First-principles data

intermetallic Zr2Rh3Cd (space group P-3m1); r2SCAN meta-GGA; average interband dielectric loss factor ε″ over the 800–2500 nm band: 25
intermetallic DyCuIn (space group P-62m); r2SCAN meta-GGA; average interband dielectric loss factor ε″ over the 800–2500 nm band: 34
intermetallic PdCu5Au6 (space group Cmmm); r2SCAN meta-GGA; average interband dielectric loss factor ε″ over the 800–2500 nm band: 18
intermetallic Pd2Ag3Au4 (space group C2/m); r2SCAN meta-GGA; average interband dielectric loss factor ε″ over the 800–2500 nm band: 30